Simulation summary

At the LAK ΔSCF on r2SCAN geometries level, an O atom (neighbours Ga at 1.80 Å (which has 4 O), Zn at 1.92 Å (4 O), In at 2.09 Å (6 O)) in InGaZnO$_4$ quenched into the amorphous state at 3 K ps⁻¹ (quenched, defect-free, sample ID 2) (remark: not checked against measurements; a learned potential made the glass) shows an O 1s core-level binding energy shift relative to the O average in the defect-free film of -0.10 eV.
According to r2SCAN ΔSCF on r2SCAN+rVV10 geometries, a C atom (bonded to 3 H and Si; C-Si 1.86 Å; one of 2 alike) of intact adsorbed SiMe3(NMe2) on dried amorphous SiO2, with strained, exposed Si and 1.4 free OH per nm² (coverage 0.69 per nm²) (remark: not checked against measurements; one small patch, and a learned potential made the glass; the surface is metastable, as it has a lower form) has a C 1s BE shift referenced to C attached to 3 H and one Si in TMSDMA vapor of 0.84 eV, an initial-state contribution to the C 1s core-level shift relative to C bonded to 3 H and Si in gas-phase SiMe3(NMe2) of 1.51 eV and a final-state (relaxation) part of the C 1s binding-energy shift vs C bound to 3 H and one Si in gaseous (dimethylamino)trimethylsilane of -0.67 eV.
At the r2SCAN on HSE06 geometries level, Cr at a substitutional site (CrSi) in Si (charge -1, spin 3/2, about C3v symmetry, nucleus: Cr with 4 Si at 2.43 Å, part of the defect and with the most spin) (remark: transition-metal guests' couplings missed their lab check; the orbital term is left out, and may be large; in a test radical the isotropic part was over 25% off the all-electron value) shows a ⁵³Cr isotropic HFCC a$_{iso}$ of -5.68 MHz and a b(⁵³Cr) (hyperfine convention A∥ = a$_{iso}$ + 2b) of -3.17 MHz.
According to r2SCAN+rVV10, the reaction O-H* + SiCl4 → O-SiCl3* + HCl (first ligand exchange) on monoclinic HfO$_2$($\bar{1}$11) ALD starting surface with 2.3 terminal hydroxyls and 2.3 bridging hydroxyls (OH) per nm² (in-plane supercell area 1.31 nm²) (remark: not checked against measurements) has a reaction energy with both reactants and products at infinite separation of -1.31 eV, an energy of the adsorbed products relative to the separated reactants, before desorption of -1.66 eV and a desorption energy E$_{des}$ (gaseous product) of 0.35 eV.